Computed values

With MEAM (force field), we obtain for SiC7 [P-43m, No. 215] (ε_biax = +2.4% in the (001) plane, all other strains zero) a lowest optical-branch frequency at the BZ center (negative for an imaginary mode) of 487.9 cm⁻¹.
With PBE, we obtain for Cu3Se2 [P-421m] (+1.5% biaxial strain in the (001) plane) a calculated E_gap of 0.00 eV.
Calculations on SnSi3 [Pmn21] (+5.4% shear strain between [010] and [100]) with r2SCAN yield a calculated E_gap of 0.23 eV.
Calculations on CuAu-ordered Ga0.5Al0.5As [P-4m2, No. 115] with PBEsol yield a V/N of 22.8 A^3/atom.